{"formula": "W-site Mg in free-standing 2H-WSe2 single layer", "xc": "HSE06", "remark": "such sites, shapes and spins missed their lab check", "Bader charge of Mg for the defect in charge state -1 [e]": 1.66, "nearest-neighbour Mg–Se distance in charge state -2 [Å]": 2.60, "Bader charge of Mg for the defect in charge state -2 [e]": 1.66}
{"formula": "clean Mo(110)", "case": "reaction MoCl5 → MoCl5* (between the inhibitors) at a full inhibitor layer of pivalic acid (bound by tBuCOOH → C5H9O* + O* + ½ H2; 2.6 per nm²), 1.54 nm² supercell", "xc": "optB88-vdW//r2SCAN+rVV10", "remark": "not checked against measurements; the top may be a constrained point on the way into the layer", "saddle-point energy relative to the isolated reactants [eV]": -0.60}
{"formula": "short-circuited NiAl/BaTiO3/NiAl (001) heterostructure with Ni-terminated NiAl and with BaTiO3 in the tetragonal P4mm phase", "case": "16 cation planes thick, ending in TiO2 below and BaO above, CsCl-type NiAl strained to fit the film, abrupt single-domain model, polarized toward the top interface, reached by spontaneous reversal from the opposite polarity, planes counted from the interface that the polarization points away from", "xc": "r2SCAN+rVV10", "remark": "not checked against measurements", "DOS(EF) of cation plane 1 [per eV per cation]": 0.23, "DOS(EF) of cation plane 2 [per eV per cation]": 0.0051, "DOS(EF) of cation plane 3 [per eV per cation]": 0.015, "DOS(EF) of cation plane 4 [per eV per cation]": 0.00022, "DOS(EF) of cation plane 5 [per eV per cation]": 0.00086, "DOS(EF) of cation plane 6 [per eV per cation]": 9.4e-06}
{"formula": "rhodium monosilicide", "sg": "P2_13", "case": "rhodium-on-silicon-site plus silicon monovacancy pair", "xc": "r2SCAN", "remark": "not checked against measurements", "binding energy for Si vacancy and Rh on Si's site (positive means attraction) [eV]": 0.24}